[PBEsol + Boltzmann transport with a constant mean free path] Hf3Ni2Si3 in Cmcm, No. 63, crystal structure from r²SCAN, cell edges a, b, c in order of increasing length (remark: the same calculation in r2SCAN missed its lab check): weak-field ordinary Hall coefficient at 295 K with the magnetic field along the a axis = -0.989 ×10⁻¹⁰ m³/C, ordinary RH at 295 K (H ∥ b, low-field limit, negative if electron-like) = 1.85 ×10⁻¹⁰ m³/C, low-field ordinary Hall coeff. (295 K, B ∥ c, n-type negative) = 6.26 ×10⁻¹⁰ m³/C, ordinary ⟨RH⟩ (295 K, B → 0, orientation average) = 2.38 ×10⁻¹⁰ m³/C
[binary-encounter-Bethe (BEB) theory on Hartree-Fock orbitals with an ωB97M-V threshold] gaseous MnH(CO)2, name: dicarbonylhydridomanganese (remark: not checked against measurements; Hartree-Fock's electronic state may differ from DFT's; a ground state's spin is unsure): peak total electron-impact ionisation cross-section = 8.70 Å², E(σ_max) for electron-impact ionization = 90 eV
[PBEsol + Boltzmann transport with a constant mean free path] hexagonal magnesium diboride, at the r2SCAN equilibrium geometry (remark: not checked against measurements): transverse orbital magnetoresistance Δρ/ρ at Bλ = 100 T nm (averaged over three axes) = 0.22 %, transverse orbital magnetoresistance Δρ/ρ at Bλ = 1000 T nm (averaged over three axes) = 13 %, relative resistivity change from orbital motion in a longitudinal magnetic field, averaged over three axes at Bℓ = 100 T nm = 0.062 %, relative resistivity change from orbital motion in a longitudinal magnetic field, averaged over three axes at Bℓ = 1000 T nm = 3.7 %
[transition-state theory on optB88-vdW//r²SCAN+rVV10 (no better than guessing on published processes)] clean TiN(100) versus amorphous SiO2 with a surface OH density of 4.1 per nm², initial uptake of bis(tert-butylimido)bis(dimethylamido)molybdenum after the inhibitor acetylacetone (enol) (100 Pa; a full layer wherever it stays), precursor pressure of 10 Pa (remark: r2SCAN+rVV10 missed its lab check on sticking probabilities; first steps on ideal surfaces, not a film's selectivity; one patch of a glass that a learned potential made; the slab has a lower form; this approach missed its lab check on selectivity; uptake on SiO2 may be too high; uptake on TiN(100) may be too low): log₁₀ of the uptake selectivity ratio, TiN(100) over SiO2, at 150 °C = -50.2, log₁₀ of the uptake selectivity ratio, TiN(100) over SiO2, at 250 °C = -42.8, log₁₀ of the uptake selectivity ratio, TiN(100) over SiO2, at 350 °C = -37.7
[r²SCAN+rVV10] non-polar orthorhombic (Pbcn) HfO2 with Al on 12.5% of the cation sites and compensating vacancies on 3.12% of the O sites, with the dopants filling adjacent cation planes in turn, normal to the polar phase's c axis, fully relaxed Hf28Al4O62 supercell: effective coordination number around Al = 4.8, mean bond length around Al = 1.860 Å, effective coordination number around Hf = 5.7, mean bond length around Hf = 2.076 Å, effective coordination number around O = 2.8, mean bond length around O = 2.042 Å
[LDA on r²SCAN+rVV10 geometries] freestanding HfO2 membrane with (100) faces and 6 cation layers, derived from the polar oIII polymorph (Pca2_1), polar direction c, strained -1.5% along both in-plane directions, no surface passivation (remark: not checked against measurements): surface energy (mean of both faces, relative to the equally strained crystal) = 1.94 J/m^2, energy relative to the unstrained bulk monoclinic (P21/c) phase = 543.1 meV per cation, relative energy of the identically strained bulk counterpart (unstrained monoclinic P21/c bulk taken as zero) = 49.3 meV per cation, absolute vacuum-level difference between the two surfaces = 0.00 eV
[RPBE//PBE0-D3(BJ)] the gas-phase reaction AlClF2 → AlF2 + Cl (remark: not checked against measurements): reaction enthalpy at 298 K = 444.6 kJ/mol
[r²SCAN] InGaZnO4 in the amorphous state, O atom (bonded to 2 In and 1 Ga; 3.35 Å from the defect) at an O vacancy (charge 0; the missing O was bonded to 3 In and 1 Ga; nearest metals In at 1.9 Å, In at 2.0 Å, In at 2.5 Å, Ga at 2.5 Å and Ga at 2.9 Å) (remark: such values missed their lab check; a learned potential made the glass): ¹⁷O C_Q = 4.67 MHz, quadrupole asymmetry parameter η = 0.26
[LDA on r²SCAN+rVV10 geometries] freestanding Hf0.5Zr0.5O2 membrane with (111) faces and 5 cation layers, derived from the polar oIII polymorph (Pca2_1), polar axis: c, ordering: alternate Hf and Zr planes, cell area: 45 Å², adsorbed per face: 1 H2O/cell, positive-to-negative face transfer: 1 H⁺/cell (remark: not checked against measurements; sensitive to the arrangement of H): vacuum level difference between the polar faces (positive minus negative) = 0.68 eV
[LDA] monolayer of GeSe isostructural with SnS, under +4% biaxial strain, relaxed from a polar initial structure (remark: not checked against measurements): E_VBM − E_vac (top side) = -5.041 eV, vacuum-aligned CBM (top-side vacuum reference) = -3.886 eV
[PBE0-D3(BJ)/SMD//B3LYP-D4] conversion of CH3C(O)OOH and GeH(OH)(SiH3)2 to CH3COOH and Ge(OH)2(SiH3)2 in an aqueous medium, 1 M in pure H2O, no dissociation, no explicit solvent waters (remark: checked against only a few measurements): reaction Gibbs energy ΔrG at 25 °C = -367.6 kJ/mol
[r²SCAN + Landauer transport] (41-52) twin GB in MoP (WC prototype) (remark: this method missed its lab check on pure metals' clean boundaries): area-specific resistance = 2.72 fΩ m², average electron reflection coefficient = 63.2 %, conductance per area from the Landauer formula = 0.2319 ×10¹⁵ S/m²
[scalar-relativistic MP2] pair of neutral Ag and Au atoms in vacuum, lowest-energy electronic solution found, head-on encounter, energy as ECM (remark: not checked against measurements): minimum approach distance at an energy of 1 eV = 1.975 Å, minimum approach distance at an energy of 3 eV = 1.893 Å, minimum approach distance at an energy of 10 eV = 1.729 Å, minimum approach distance at an energy of 30 eV = 1.518 Å, minimum approach distance at an energy of 100 eV = 1.251 Å, minimum approach distance at an energy of 300 eV = 0.997 Å
[optB88-vdW//rev-vdW-DF2] Ru(cymene)(tmm) adsorbed on Ru(0001) precovered with 5.0 H per nm², 1.59 nm² cell, cymene: p-cymene, tmm: trimethylenemethane (remark: the same calculation in rev-vdW-DF2 missed its lab check on clean surfaces; the search may have missed a lower arrangement of the layer): E_ads (negative if bound) = -1.60 eV, change in adsorption energy relative to the clean surface (positive = weaker binding) = 0.13 eV
[r²SCAN] amorphous SiO2 with free OH at a surface density of 1.4 groups/nm², one impact of a neutral 35 eV Ar atom, incident along the normal, aimed at a point 0.1 Å from the highest Si atom, on a line that passes 1.28 Å from O at the top and 1.96 Å from H 0.1 Å above the top, slab at 0 K, at the moment of the greatest force on the projectile (remark: not checked against measurements; one trajectory, not a mean; a learned potential made the glass): potential energy with respect to the substrate at rest and the projectile at infinite separation = 16.41 eV
[r²SCAN ΔSCF on r²SCAN+rVV10 geometries] bare RuAl(110), Cl atom (in Cl4Ta; bonded to Ta, and to Ru of the surface) of reacted TaCl5 (split into Cl4Ta (on Al and Ru) and Cl (on Al and Ru)), coverage 1.00 per nm² (remark: its lab check passed, but had no case like this; other products may be lower): Fermi-referenced Cl 2p3/2 XPS binding energy calibrated to a single measured peak = 198.79 eV